Simulation summary

clean Ir(111) surface, C atom (in C2H5N; bonded to 3 H and N) of the adsorbed product of the step NMe2* → MeN=CH2* + H* (earlier: NMe2 is adsorbed alone), adsorbate coverage of 0.98 per nm² by RPBE ΔSCF on r2SCAN+rVV10 geometries (remark: its lab check passed, but had no case like this; the product may have lower forms) → C 1s binding energy (referenced to the Fermi level, calibrated to one measured line) 284.96 eV
clean m-HfO2(-111), C atom (in C9H21O3Ti; bonded to H, O and 2 C; one of 3 alike) of the adsorbed product of the step Ti(OiPr)4 → Ti(OiPr)3* + OiPr*, adsorbate coverage of 0.76 per nm² by HSE06 ΔSCF on r2SCAN+rVV10 geometries (remark: its lab check passed, but had no case like this; the product may have lower forms) → BE(C 1s) relative to E_vac of the surface prior to adsorption (single-line experimental calibration) 291.85 eV
bare Pt(111), C atom (in C6H5CoO; bonded to H, 2 C and Co; one of 5 alike) of the adsorbed product of the step CoCp(CO)2 → Co(C5H5)(CO)* + CO*, coverage 0.94 per nm² by r2SCAN ΔSCF on r2SCAN+rVV10 geometries (remark: its lab check passed, but had no case like this; not fully relaxed in its magnetic state; the product may have lower forms) → C 1s binding energy (referenced to the Fermi level, calibrated to one measured line) 284.10 eV
F-terminated amorphous SiO2 (4.1 F nm⁻²), C atom (bonded to 3 H and C; one of 2 alike) of intact adsorbed Hf(MeCp)2Me(OMe), adsorbate coverage of 0.69 per nm² by PBEsol ΔSCF on r2SCAN+rVV10 geometries (remark: its lab check passed, but had no case like this; one small patch, and a learned potential made the glass; the surface is metastable, as it has a lower form; partly dissociated, with a bond stretched by over 18%) → BE(C 1s) relative to E_vac of the surface prior to adsorption (single-line experimental calibration) 290.67 eV
bare (0001)-oriented β-Si3N4 surface, C atom (in C4H9Si; bonded to 2 H and Si, and to Si of the surface; one of 3 alike) of reacted SiMe4 (split into C4H9Si (on Si) and 3 × H (on N)), adsorbate coverage of 0.67 per nm² by HSE06 ΔSCF on r2SCAN+rVV10 geometries (remark: its lab check passed, but had no case like this; the surface is metastable, as it has a lower form; other products may be lower) → BE(C 1s) relative to E_vac of the surface prior to adsorption (single-line experimental calibration) 289.46 eV
bare Cu(111), C atom (bonded to 3 H and Si; one of 2 alike) of intact adsorbed SiH2Me2, coverage 1.14 per nm² by r2SCAN ΔSCF on r2SCAN+rVV10 geometries (remark: its lab check passed, but had no case like this) → C 1s binding energy (referenced to the Fermi level, calibrated to one measured line) 284.04 eV
p(2×2) asymmetric-dimer reconstruction of clean Ge(100), C atom (bonded to 3 H and Al, and to Ge of the surface) of intact adsorbed AlMe3, adsorbate coverage of 0.78 per nm² by HSE06 ΔSCF on r2SCAN+rVV10 geometries (remark: its lab check passed, but had no case like this; at best metastable, as a reacted form is lower) → BE(C 1s) relative to E_vac of the surface prior to adsorption (single-line experimental calibration) 289.31 eV
(0001) surface of AlN with three fluorine atoms for every four outermost aluminum atoms, C atom (bonded to 2 H, C and S) of intact adsorbed EtSH, adsorbate coverage of 1.00 per nm² by HSE06 ΔSCF on r2SCAN+rVV10 geometries (remark: its lab check passed, but had no case like this; the slab has an unscreened polarization field; the slab's own field lowers the top's lines by roughly 0.55 eV against the substrate's; a bond of the surface opens) → BE(C 1s) relative to E_vac of the surface prior to adsorption (single-line experimental calibration) 291.92 eV
bare (010)-oriented β-Ga2O3 surface, C atom (bonded to 3 H and Si; C-Si 1.88 Å) of intact adsorbed SiMe2(NMe2)2, adsorbate coverage of 0.73 per nm² by HSE06 ΔSCF on r2SCAN+rVV10 geometries (remark: its lab check passed, but had no case like this; the surface is metastable, as it has a lower form; at best metastable, as a reacted form is lower) → BE(C 1s) relative to E_vac of the surface prior to adsorption (single-line experimental calibration) 291.13 eV
(2×1)-reconstructed Si(100) surface with one Si–OH and one Si–H per dimer, all Si–OH on the same side of the row, C atom (bonded to 3 H and C; one of 4 alike) of intact adsorbed Hf(NEtMe)4, adsorbate coverage of 0.42 per nm² by r2SCAN ΔSCF on r2SCAN+rVV10 geometries (remark: its lab check passed, but had no case like this; the surface is metastable, as it has a lower form; at best metastable, as a reacted form is lower) → BE(C 1s) relative to E_vac of the surface prior to adsorption (single-line experimental calibration) 289.47 eV
F-terminated amorphous Al2O3 (7.2 F nm⁻²), C atom (bonded to O and W; one of 6 alike) of intact adsorbed W(CO)6, adsorbate coverage of 0.90 per nm² by HSE06 ΔSCF on r2SCAN+rVV10 geometries (remark: its lab check passed, but had no case like this; one small patch, and a learned potential made the glass; the surface is metastable, as it has a lower form) → BE(C 1s) relative to E_vac of the surface prior to adsorption (single-line experimental calibration) 294.13 eV
bare Al(111), C atom (bonded to O and 2 C) of intact adsorbed hexafluoroacetylacetone (enol), coverage 0.91 per nm² by PBEsol ΔSCF on r2SCAN+rVV10 geometries (remark: its lab check passed, but had no case like this) → C 1s binding energy (referenced to the Fermi level, calibrated to one measured line) 286.08 eV
bare wurtzite ZnO(10-10), C atom (in C4H12NSi; bonded to 2 H, N and C; one of 2 alike) of the adsorbed product of the step SiH2(NEt2)2 → SiH2(NEt2)* + NEt2*, coverage 0.75 per nm² by PBEsol ΔSCF on r2SCAN+rVV10 geometries (remark: its lab check passed, but had no case like this; the product may have lower forms) → BE(C 1s) relative to E_vac of the surface prior to adsorption (single-line experimental calibration) 291.30 eV
clean (010) face of orthorhombic NiSi (Pnma, shortest axis b), C atom (bonded to O and Co, and to Si of the surface) of intact adsorbed dicobalt hexacarbonyl tert-butylacetylene, adsorbate coverage of 0.44 per nm² by RPBE ΔSCF on r2SCAN+rVV10 geometries (remark: its lab check passed, but had no case like this; the thin slab distorts; the surface is metastable, as it has a lower form; partly dissociated, with a bond stretched by over 18%; a bond of the surface opens) → C 1s binding energy (referenced to the Fermi level, calibrated to one measured line) 285.17 eV
fluorinated bixbyite Y2O3(111), with 3.1 bridging F per nm², C atom (in C5HF6O2; bonded to H and 2 C) of reacted hexafluoroacetylacetone (enol) (split into C5HF6O2 (on Y) and H (on O)), coverage 0.52 per nm² by PBEsol ΔSCF on r2SCAN+rVV10 geometries (remark: its lab check passed, but had no case like this; other products may be lower; less sure, as electrons probably drifted into a level that the hole pulls down) → BE(C 1s) relative to E_vac of the surface prior to adsorption (single-line experimental calibration) 289.92 eV
4H-SiC(0001):OH (all top Si atoms singly terminated), C atom (in C6H18N3Ti; bonded to 3 H and N; one of 6 alike) of the adsorbed product of the step O-H* + Ti(NMe2)4 → O-Ti(NMe2)3* + HNMe2, adsorbate coverage of 1.02 per nm² by HSE06 ΔSCF on r2SCAN+rVV10 geometries (remark: its lab check passed, but had no case like this; an idealized termination; the product may have lower forms) → BE(C 1s) relative to E_vac of the surface prior to adsorption (single-line experimental calibration) 290.49 eV, C 1s chemical shift referenced to the substrate's own C 1s line 2.64 eV
clean Pd(111) surface, C atom (bonded to H, N and C, and to Pd of the surface; one of 2 alike) of intact adsorbed pyridine, adsorbate coverage of 0.95 per nm² by r2SCAN ΔSCF on r2SCAN+rVV10 geometries (remark: its lab check passed, but had no case like this) → C 1s binding energy (referenced to the Fermi level, calibrated to one measured line) 284.84 eV
bare W(110), C atom (bonded to 3 H and C) of intact adsorbed RuCpEt(CO)2, coverage 0.88 per nm² by RPBE ΔSCF on r2SCAN+rVV10 geometries (remark: its lab check passed, but had no case like this) → C 1s binding energy (referenced to the Fermi level, calibrated to one measured line) 284.60 eV
bare TiN(100), C atom (in C4H10N; bonded to 3 H and C; one of 3 alike) of the adsorbed product of the step SiH2(NHtBu)2 → SiH2(NHtBu)* + NHtBu*, coverage 0.86 per nm² by RPBE ΔSCF on r2SCAN+rVV10 geometries (remark: its lab check passed, but had no case like this; the program warned about the relaxation's electronic state; the product may have lower forms; the hole is probably overscreened in this small cell) → C 1s binding energy (referenced to the Fermi level, calibrated to one measured line) 285.85 eV
clean Co(0001) surface, C atom (bonded to H, C and N; one of 2 alike) of intact adsorbed 1,3-dimethylimidazol-2-ylidene, adsorbate coverage of 1.19 per nm² by r2SCAN ΔSCF on r2SCAN+rVV10 geometries (remark: its lab check passed, but had no case like this; the hole is probably overscreened in this small cell; a charge-transfer final state, so the main line may lie higher) → C 1s binding energy (referenced to the Fermi level, calibrated to one measured line) 285.96 eV
bare (100) face of diamond, reconstructed 2×1 with symmetric dimers, C atom (in CH3; bonded to 3 H, and to C of the surface) of reacted SiMe3(NMe2) (split into C4H12NSi (on C) and CH3 (on C)), adsorbate coverage of 0.99 per nm² by HSE06 ΔSCF on r2SCAN+rVV10 geometries (remark: its lab check passed, but had no case like this; other products may be lower) → BE(C 1s) relative to E_vac of the surface prior to adsorption (single-line experimental calibration) 289.83 eV, C 1s chemical shift referenced to the substrate's own C 1s line -1.17 eV
clean Mo(110) surface, C atom (bonded to O and 2 C; one of 2 alike) of intact adsorbed Ru(acac)3, adsorbate coverage of 0.65 per nm² by RPBE ΔSCF on r2SCAN+rVV10 geometries (remark: its lab check passed, but had no case like this; partly dissociated, with a bond stretched by over 18%; at best metastable, as a reacted form is lower; a charge-transfer final state, so the main line may lie higher) → C 1s binding energy (referenced to the Fermi level, calibrated to one measured line) 285.84 eV
Ru(0001) slab with H adatoms in threefold fcc sites at full monolayer coverage, C atom (in a molecule with no bond to the surface; bonded to H and 2 C; one of 5 alike) of intact adsorbed benzaldehyde, adsorbate coverage of 0.99 per nm² by RPBE ΔSCF on r2SCAN+rVV10 geometries (remark: its lab check passed, but had no case like this; a charge-transfer final state, so the main line may lie higher) → C 1s binding energy (referenced to the Fermi level, calibrated to one measured line) 284.00 eV
hydroxylated anatase TiO2(001), with 4.7 terminal OH per nm², C atom (bonded to 2 H and 2 C) of intact adsorbed EtCOOH, coverage 0.78 per nm² by HSE06 ΔSCF on r2SCAN+rVV10 geometries (remark: the real surface's full reconstruction is left out) → BE(C 1s) relative to E_vac of the surface prior to adsorption (single-line experimental calibration) 291.02 eV
bare Ta(110), C atom (bonded to 3 H and N; one of 4 alike) of intact adsorbed SiMe2(NMe2)2, coverage 0.81 per nm² by RPBE ΔSCF on r2SCAN+rVV10 geometries (remark: its lab check passed, but had no case like this; at best metastable, as a reacted form is lower) → C 1s binding energy (referenced to the Fermi level, calibrated to one measured line) 286.00 eV
clean m-ZrO2(-111), C atom (in C4H10N; bonded to 2 H, N and C; one of 2 alike) of reacted Ta(NtBu)(NEt2)3 (split into C12H29N3Ta (on O and Zr) and C4H10N (on Zr)), adsorbate coverage of 0.56 per nm² by r2SCAN ΔSCF on r2SCAN+rVV10 geometries (remark: its lab check passed, but had no case like this; other products may be lower) → BE(C 1s) relative to E_vac of the surface prior to adsorption (single-line experimental calibration) 290.16 eV